First-principles data

When a C_Al center in AlN (charge 0, spin 1/2, about Cs symmetry, nucleus: Al with 4 N at 1.87 to 2.00 Å, 3.08 Å from the atom with the most spin, mean of 2 alike) is calculated with r²SCAN on HSE06 geometries (remark: the sign means little, as η is near 1), the ²⁷Al quadrupolar coupling constant is 5.15 MHz.
We ran r²SCAN on HSE06 geometries on N on O's site next to interstitial H in alpha-Al2O3 (space group R-3c) (charge -1, spin 1/2, about C1 symmetry, nucleus: Al with 6 O at 1.88 to 1.97 Å and 1 H at 1.93 Å, 1.93 Å from the atom with the most spin) (remark: this charge is never the stable one) and found that its ²⁷Al quadrupolar coupling constant is 0.76 MHz and its Voronoi spin population of the atom is 0.003 electrons.
When an Al_Si center in β-Si3N4 (charge 0, spin 1/2, about Cs symmetry, nucleus: Al with 4 N at 1.81 to 1.91 Å, part of the defect, 1.91 Å from the atom with the most spin) is calculated with r²SCAN on HSE06 geometries, the ²⁷Al quadrupolar coupling constant is 7.05 MHz and the Voronoi spin population of the atom is -0.003 electrons.
When a nearest-neighbor Al_Si–V_Si pair in Si (charge -1, spin 1, about D3d symmetry, nucleus: Al with 6 Si at 2.74 to 2.76 Å, part of the defect, 2.74 Å from the atom with the most spin) is calculated with r²SCAN on HSE06 geometries (remark: the ground state is unsure), the ²⁷Al quadrupolar coupling constant is 1.92 MHz and the Voronoi spin population of the atom is 0.007 electrons.